First-principles data

When F_P in WC-type molybdenum phosphide (with 25% fluorine) is calculated with r2SCAN, the N(E) within ~0.4 eV of E_F is 0.486 states/eV per atom.

We ran LDA on HfCu₄Al (space group F4̄3m) and found that its N(E) within ~0.4 eV of E_F is 0.456 states/eV per atom.

We ran r2SCAN on Hf_Sc in C15 ScIr₂ (substituted fraction x = 1/8) (remark: doubtful: the average over energy may be far from the value at the Fermi level itself, and can even change the other way) and found that its N(E) within ~0.4 eV of E_F is 0.738 states/eV per atom.

We ran PBEsol on neutral v_Sr in SrGaSi (space group I4₁md) (30-site supercell) and found that its N(E) within ~0.4 eV of E_F is 0.386 states/eV per atom.

We ran HSE06 on Al_Hf in AlB2-type hafnium diboride (with 25% aluminum) and found that its N(E) within ~0.4 eV of E_F is 0.097 states/eV per atom.

We ran r2SCAN on Ni_Cu (site 4 of 4) in CoCu (space group P3m1) (with 25% nickel) and found that its N(E) within ~0.4 eV of E_F is 0.685 states/eV per atom, its degree of spin polarisation around E_F is -54.56 %, its total spin moment m_s of the cell is 7.611 Bohr magnetons and its highest spin moment of any atom is 1.922 Bohr magnetons.

When neutral v_Pt in MgPt₂Si₂ (space group C2/m) (30-site supercell) is calculated with r2SCAN+SOC, the N(E) within ~0.4 eV of E_F is 0.278 states/eV per atom.

When La₃ZnIn₂ (space group P3̄m1) is calculated with LDA, the N(E) within ~0.4 eV of E_F is 0.876 states/eV per atom.

We ran HSE06 on Mo_Ta in TiNb₂TaC₄ (space group P4/mmm) (substituted fraction x = 1/4) and found that its N(E) within ~0.4 eV of E_F is 0.294 states/eV per atom.

We ran LDA on N_C (site 1 of 3) in Ge₇Si₄C₃ (space group Cm) (substituted fraction x = 1/9) and found that its N(E) within ~0.4 eV of E_F is 0.101 states/eV per atom.

When Co2AlSiGe2 (space group P-4m2) is calculated with HSE06, the N(E) within ~0.4 eV of E_F is 0.337 states/eV per atom.

When Pb_Mo (site 2 of 3) in Nb₉Mo₇ (space group Pm3̄m) (substituted fraction x = 1/14) is calculated with HSE06, the N(E) within ~0.4 eV of E_F is 0.595 states/eV per atom.